{"formula": "H-passivated Si(110)", "case": "reaction Si2H6(g) + H* → Si2H5* + H2(g) (exchange with a surface group; the molecule's Si atom gives one of its own H atoms to the leaving group, and takes the surface's) at a surface Si atom, surface cell area 1.25 nm²", "xc": "r2SCAN+rVV10", "d(Si–Si) at the TS (bond formed) [Å]": 3.85, "R(Si-H) in the transition-state geometry, new bond [Å]": 3.05, "d(H–H) at the TS (bond formed) [Å]": 1.07, "TS bond length r(Si–H), shortest of 3 bonds broken in the reaction [Å]": 1.50, "TS bond length r(Si–H), longest of 3 bonds broken in the reaction [Å]": 1.64, "lower bound on the imaginary frequency of the transition state [cm^-1]": 774}